Calculated properties

Compound, Space group, Case, Method, a-axis lattice constant [Å], Unit cell dimension b [Å], c-axis lattice parameter [Å], ρ [g/cm³], Average nearest-neighbor distance ⟨d_NN⟩ [Å], Minimum first-shell distance around Co [Å]
orthorhombic CoCu2Ti, Pmmm, under uniaxial strain of +0.75% in the [100] direction, PBE, 2.612, 3.923, 4.897, 7.740, 2.402, 2.449